According to DFT-PBE, AuAgSn in #160 has a calculated band gap of 0.00 eV.